Within GFN1-xTB (tight binding), Ge7Si (Pmm2, orthorhombic) (remark: doubtful: the gap is so narrow that the bands may be crossed or inverted) is found to have a calculated band gap of 0.10 eV.